crystal & case & theory & remark & E$_{v}$(SnSe$_{2}$) − E$_{v}$(polar layer) [eV] & E$_{V}$ − E$_{vac}$ for SnSe$_{2}$ (E$_{vac}$ taken beneath the polar layer) [eV] & conduction-band offset (CBO) of SnSe$_{2}$ with respect to the polar layer [eV] & SnSe$_{2}$ conduction band edge position versus the vacuum level outside the polar layer's bottom surface [eV] \\
\hline
monolayer SnSe2 on a polar monolayer of α-In2Se3-type In2Te3 & 2×2 on √3×√3 cells, rotated by 30°, the polar layer strained to fit, the polar layer's dipole away from SnSe2, which lies on its sixfold side & HSE06 on r²SCAN+rVV10 geometries & not checked against measurements & -0.424 & -5.541 & -0.154 & -4.080 \\
vertical heterostructure of one SnSe$_{2}$ monolayer on one polar α-In$_{2}$Se$_{3}$-type Al$_{2}$Se$_{3}$ monolayer & 1×1-on-1×1 heterostructure, misfit strain in the polar layer, its tetrahedral side in contact, its dipole directed toward SnSe$_{2}$ & optB86b-vdW & not checked against measurements; rough, as the gap is nearly or fully closed & -0.739 & -7.468 & -1.782 & -6.726 \\